Calculated properties

Hf₄AlC₂ (space group Cmcm, No. 63) was studied in DFT (r2SCAN), where its width of the hyperbolic range of photon energy equals 0.00 eV, its chroma C* equals 3, its lightness L* equals 71, its redness a* equals 2, its yellowness b* equals -1 and its least plasma energy over polarisations equals 2.86 eV.
RbSH (space group P2₁/m, No. 11) was studied in hybrid DFT (HSE06), where its calculated least direct gap equals 4.32 eV and its calculated band gap with spin-orbit coupling equals 4.30 eV.
Within DFT (r2SCAN), IrB₃ (space group P6₃/mmc, No. 194) is found to have an energy of formation of -0.02 eV/atom.
Mg₂V₃O₈ (space group P6₃mc, No. 186) was studied in r2SCAN+U, where its volume equals 10.5 Å³/atom.
Ca₃Ga₂O₆ (space group I4/mmm, No. 139) was studied in hybrid DFT (HSE06), where its calculated least direct gap equals 4.22 eV.
KMgP (space group P4/nmm) was studied in hybrid DFT (HSE06), where its net moment equals 0.00 μB/atom.
Within AMSET without the carriers' screening of phonons (r2SCAN's bands fitted to HSE06's, with spin-orbit coupling), Sr3Ge2P4 (space group P21/c) is found to have a mobility of holes at 600 K by AMSET of 12 cm²/(V s), a peak power factor with holes at 600 K by AMSET of 3.9 μW/(cm K²), a Seebeck coefficient with 10¹⁹ holes per cm³ at 600 K by AMSET of 348 μV/K, a peak figure of merit with holes at 600 K for an assumed lattice of 0.21, a mobility of holes at 600 K by AMSET along the second-best axis of 11 cm²/(V s) and a rate at which polar phonons scatter holes in the pure crystal at 600 K of 156.3 per ps.
Within r2SCAN's bands fitted to HSE06's (with spin-orbit coupling), MgZn4Se5 (space group I-4) (temperature: 900, bands: hse06, carriers: electrons, doping: 19) is found to have a band gap of the bands used, in HSE06 with spin-orbit coupling of 2.57 eV.
The (111) surface of AgC2O2 (space group P21/c) was studied in r2SCAN+rVV10, where its surface energy equals 0.40 J/m2.
Au₈SnS₆ (space group Pna2₁, No. 33) was studied in DFT (r2SCAN), where its net moment equals 0.00 μB/atom.
Ca₃Ge₂P₄ (space group P2₁/c, No. 14) was studied in DFT (r2SCAN), where its shear modulus equals 42 GPa and its Young's modulus equals 101 GPa.
Mn₃In₂Cl₈ (space group C2/m, No. 12) was studied in hybrid DFT (HSE06), where its calculated band gap equals 4.20 eV.
Within r2SCAN+rVV10, NaCl-type PrN (remark: 4f moments left out) is found to have a net moment of 0.00 μB/atom.
Sc₄SbTe₃ (space group I4/mmm, No. 139) was studied in r2SCAN+D4, where its energy of formation equals -1.27 eV/atom.
Within AMSET without the carriers' screening of phonons (r2SCAN's bands fitted to HSE06's, with spin-orbit coupling), K₂SnSe₃ (space group P-1, No. 2) is found to have a mobility of electrons at 900 K by AMSET of 3 cm²/(V s), a peak power factor with electrons at 900 K by AMSET of 1.5 μW/(cm K²), a Seebeck coefficient with 10¹⁹ electrons per cm³ at 900 K by AMSET of -395 μV/K, a peak figure of merit with electrons at 900 K for an assumed lattice of 0.13, a mobility of electrons at 900 K by AMSET along the second-best axis of 3 cm²/(V s) and a rate at which polar phonons scatter electrons in the pure crystal at 900 K of 614.3 per ps.
Within phonons at Γ and the response to a field (r2SCAN+rVV10), BiSbTe₃ (space group P2₁/m, No. 11) (temperature: 600, bands: hse06, carriers: electrons, doping: 19) is found to have a static permittivity, as AMSET was given it of 90.2 and a polar phonon's effective energy of 16 meV.